First-principles data

According to r2SCAN, the (001) surface of NiSb2 (space group Pa-3) (12.4 Å film) has a mean NN distance of 2.522 Å, a distance between the top and bottom atomic planes of the slab of 10.32 Å and a minimum nearest-neighbour distance of 2.482 Å.
At the r2SCAN level, PdTe4Y5 (110) (space group #87) (13.4 Å film) shows a mean NN distance of 2.890 Å, a distance between the top and bottom atomic planes of the slab of 12.53 Å and a minimum nearest-neighbour distance of 2.584 Å.
According to HSE06, BeTe3Zn2 (11-20) (space group #156) (6.3 Å film) has a mean NN distance of 2.502 Å, a distance between the top and bottom atomic planes of the slab of 4.721 Å and a minimum nearest-neighbour distance of 2.369 Å.
At the r2SCAN level, CuLaS2 (11-20) (space group #156) (12.1 Å film) shows a mean NN distance of 2.419 Å, a distance between the top and bottom atomic planes of the slab of 10.56 Å and a minimum nearest-neighbour distance of 2.247 Å.